Computed values

Rh [Fm3̄m, No. 225], cleavage fracture on a (111) plane decorated with Be_Rh substitutional defects, beryllium sheet concentration 4.0/nm², equivalent to 1 in every 4 primitive planar cells, neutral supercell, to be split at an interlayer distance of 2.19 Å, Be in the still intact crystal; DFT-r2SCAN; Bader charge of Be: 1.49 e; shortest Be-Rh distance: 2.638 Å; expansion normal to the sheet: -0.06 Å